Computed values

HSE06 predicts that the (0001) surface of La2Pd6B (P-3m1) (5.3 Å film) (remark: doubtful: it includes the strain energy of another functional's geometry) has a surface formation energy of 0.78 J/m^2.
PBEsol gives BaZnGa (P63/mmc, No. 194) a volume of 27.5 A^3/atom.